Computed values

Task: estimate the HISS result for substitutional Cu on the Ti site in tetragonal SrTiO3 in I4/mcm, #140 (total spin moment of 1 μB in the 0 charge state and 2 μB in the -1 charge state, with a metastable structure in the 0 charge state) (remark: may be a broken-symmetry spin state; depends on the cell's size; the host itself traps this carrier about as well; may include a distortion of the host itself; this method missed its lab check).
Answer: transition level ε(0/-1) measured from the VBM 0.60 eV and transition level ε(0/-1) measured down from the CBM 3.46 eV

Task: estimate the DFT (r2SCAN) result for substitutional Sr on the Hf site neighboring an O-site vacancy in m-HfO2 (ground-state configuration in each charge state) (remark: not checked against measurements).
Answer: transition level ε(-1/-2) measured from the VBM 4.20 eV, dε(-1/-2)/dP, referenced to the VBM 14 meV/GPa and pressure coefficient of the energy separation from the (-1/-2) level up to the CBM -9 meV/GPa

Q: What does DD-r2SCAN give for Ca on Ga's site next to a vacancy of N in wurtzite GaN in P63mc (in its lowest form at each charge) (remark: not checked against measurements)?
A: The transition level ε(+2/+1) measured from the VBM is 0.97 eV, the dε(+2/+1)/dP, referenced to the VBM is -21 meV/GPa and the pressure coefficient of the energy separation from the (+2/+1) level up to the CBM is 59 meV/GPa.

Task: estimate the hybrid DFT (HSE06) result for substitutional Cd on the Zr site in HfZrO4 in P2_1, #4 (ordered phase of the alloy) (remark: the host's gap may be too narrow).
Answer: transition level ε(0/-2) measured from the VBM 1.20 eV and transition level ε(0/-2) measured down from the CBM 4.54 eV

Q: What does hybrid DFT (HSE06) give for Ga on Zr's site next to Nb on Zr's site in monoclinic ZrO2 in P21/c (in its lowest form at each charge) (remark: its two charges lie on unlike sites or axes; not checked against measurements)?
A: The transition level ε(0/-1) measured from the VBM is 4.13 eV, the dε(0/-1)/dP, referenced to the VBM is 12 meV/GPa and the pressure coefficient of the energy separation from the (0/-1) level up to the CBM is -16 meV/GPa.

Task: estimate the hybrid DFT (HSE06) result for substitutional Ir on the Si site in 3C-SiC (overall spin moment 0 μB when the defect charge is +1, 1 μB when it is 0).
Answer: transition level ε(+1/0) measured from the VBM 1.85 eV and transition level ε(+1/0) measured down from the CBM 0.38 eV

Q: What does DFT (r2SCAN) give for substitutional vanadium on the Sn site in rutile SnO2 (ground-state configuration in each charge state) (remark: not checked against measurements)?
A: The transition level ε(+1/0) measured from the VBM is 0.79 eV, the dε(+1/0)/dP, referenced to the VBM is 9 meV/GPa and the pressure coefficient of the energy separation from the (+1/0) level up to the CBM is 44 meV/GPa.

Q: What does DD-RSH-CAM give for Cl in an interstitial position in MgZnSe2 in P-4m2, #115 (ordered phase of the alloy) (remark: a lower state may be missing; the guest may have taken a host atom's site; this method missed its lab check)?
A: The transition level ε(+1/-1) measured from the VBM is 1.95 eV and the transition level ε(+1/-1) measured down from the CBM is 1.80 eV.

Q: What does DD-r2SCAN give for Al on B's site in h-BN in P63/mmc (net spin 1 μB at charge -1 and 0 μB at charge -2) (remark: one charge is never the lowest (negative U))?
A: The transition level ε(-1/-2) measured from the VBM is 5.90 eV and the transition level ε(-1/-2) measured down from the CBM is 0.84 eV.

Q: What does DD-RSH-CAM give for substitutional vanadium on the Cd site in wurtzite CdS (remark: less sure for a partly filled d or f shell; this method missed its lab check)?
A: The transition level ε(+1/0) measured from the VBM is 1.93 eV and the transition level ε(+1/0) measured down from the CBM is 0.88 eV.

Q: What does hybrid DFT (HSE06) give for substitutional Mg on the In site neighboring an In-site vacancy in bixbyite In2O3 in Ia-3, #206 (6-fold O-coordinated In site (mean distance 2.18 Å) and 6-fold O-coordinated In site (mean distance 2.19 Å), total magnetic moment 0 μB for q = -2 and 1 μB for q = -3, metastable configuration for q = -2) (remark: one charge is never the lowest (negative U); the pair isn't bound at some charges)?
A: The transition level ε(-2/-3) measured from the VBM is 2.26 eV and the transition level ε(-2/-3) measured down from the CBM is 0.34 eV.

Q: What does dielectric-dependent range-separated hybrid r2SCAN give for Al substitutional at the S site of freestanding single-layer 1T-HfS2 (remark: such values missed their lab check)?
A: The transition level ε(+2/+1) measured from the VBM is 1.95 eV, the transition level ε(+2/+1) measured down from the CBM is 1.11 eV and the ε(+2/+1) vs. vacuum is -5.55 eV.